alpha-CsCl (Pm-3m) was studied in r2SCANh, where its frequency of the q = 0 transverse optical mode equals 95.2 cm-1. In experiments on CsCl (Pm-3m), the zone-centre TO phonon is 99 cm⁻¹ (infrared reflectivity oscillator fit).
rock-salt MgO was studied in PBE0, where its frequency of the q = 0 transverse optical mode equals 393 cm-1. As measured, it has a zone-centre TO phonon of 398 cm⁻¹ (rock-salt).
NaI (Fm-3m) was studied in PET-OMat, harmonic, on a structure that the potential relaxed and DFT didn't, where its frequency of the q = 0 transverse optical mode equals 101 cm-1. Experiment gives NaI (Fm-3m) a zone-centre TO phonon of 117 cm⁻¹ (infrared reflectivity oscillator fit).
normal spinel ZnFe2O4 was studied in PBE+U (remark: the highest polar mode's), where its frequency of the q = 0 transverse optical mode equals 478 cm-1.
Within revPBE+D3, B1 NbC is found to have a frequency of the q = 0 transverse optical mode of 556 cm-1. In the lab, NbC (Fm-3m) shows a zone-centre TO phonon of 17 THz (zone-centre optical mode, TO and LO not distinguished).
orthorhombic SrBi2Nb2O9 was studied in HSEsol (remark: the highest polar mode's), where its frequency of the q = 0 transverse optical mode equals 921 cm-1.
AlSb (F-43m, no. 216) was studied in DFT (LDA), where its frequency of the q = 0 transverse optical mode equals 316 cm-1. In experiments on it, the zone-centre TO phonon is 318 cm⁻¹ (zincblende, 298 K).
Within rVV10, zinc-blende GaP is found to have a frequency of the q = 0 transverse optical mode of 341 cm-1. In the lab, GaP (F-43m) shows a zone-centre TO phonon of 366.3 cm⁻¹.
Within BLYP, rock-salt TiN (Fm-3m) is found to have a frequency of the q = 0 transverse optical mode of 469 cm-1.
Within revTPSS, YbTe (Fm-3m) is found to have a frequency of the q = 0 transverse optical mode of 128 cm-1. Experimentally, YbTe (Fm-3m) has a zone-centre TO phonon of 98 cm⁻¹ (IR).
Within DFT (LDA), cubic BaF2 (Fm-3m) is found to have a frequency of the q = 0 transverse optical mode of 200 cm-1. Experiment gives it a zone-centre TO phonon of 184 cm⁻¹ (infrared absorption).
zircon-type LuVO4 (I41/amd) was studied in HSE06+D3 (remark: the highest polar mode's), where its frequency of the q = 0 transverse optical mode equals 849 cm-1.
Within DFT-HSE06, cubic BAs (F-43m, no. 216) is found to have a frequency of the q = 0 transverse optical mode of 718 cm-1. As measured, it has a zone-centre TO phonon of 695 cm⁻¹ (zinc blende, Raman scattering).
CsCl-type CsBr (Pm-3m, no. 221) was studied in LAK, where its frequency of the q = 0 transverse optical mode equals 75.6 cm-1. Experiment gives CsBr (Pm-3m) a zone-centre TO phonon of 76 cm⁻¹ (CsCl structure, 80 K, inelastic neutron scattering).
rock-salt RbF was studied in PBE+D3, where its frequency of the q = 0 transverse optical mode equals 146 cm-1. Experiment gives RbF (Fm-3m) a zone-centre TO phonon of 160 cm⁻¹ (far-infrared spectroscopy).
rock-salt MnO (Fm-3m) was studied in optB86b-vdW (remark: the mean of the levels into which its lower symmetry splits it), where its frequency of the q = 0 transverse optical mode equals 165 cm-1. When it is measured, the zone-centre TO phonon is 262 cm⁻¹ (infrared reflectivity oscillator fit).
Within r2SCANh, rock-salt NaF (Fm-3m) is found to have a frequency of the q = 0 transverse optical mode of 264 cm-1. Experimentally, NaF (Fm-3m) has a zone-centre TO phonon of 239 cm⁻¹ (table mostly at 300 K).
Within DFT-r2SCAN, ZnGa2O4 spinel (remark: the highest polar mode's) is found to have a frequency of the q = 0 transverse optical mode of 559 cm-1.
CsCl-type CsI (Pm-3m, no. 221) was studied in r2SCANh, where its frequency of the q = 0 transverse optical mode equals 55.9 cm-1. Experiment gives CsI (Pm-3m) a zone-centre TO phonon of 61.5 cm⁻¹ (CsCl type).
Within DFT-PBE, rutile-type MnF2 (remark: the highest polar mode's) is found to have a frequency of the q = 0 transverse optical mode of 320 cm-1.
Within RPBE, CsCl-type TlI (Pm-3m, no. 221) (remark: negative for an imaginary frequency, so the structure is unstable in this method) is found to have a frequency of the q = 0 transverse optical mode of -25.4 cm-1. As measured, TlI (Pm-3m) has a zone-centre TO phonon of 53 cm⁻¹ (CsCl type, infrared absorption).
Within DFT (LDA), brucite Mg(OH)2 (remark: the highest polar mode's) is found to have a frequency of the q = 0 transverse optical mode of 3639 cm-1.
Within r2SCAN+rVV10, tetragonal BiOCl (P4/nmm, no. 129) (remark: the highest polar mode's) is found to have a frequency of the q = 0 transverse optical mode of 487 cm-1.
ZnWO4 (P2/c, no. 13) was studied in DFT-PBEsol (remark: the highest polar mode's), where its frequency of the q = 0 transverse optical mode equals 840 cm-1.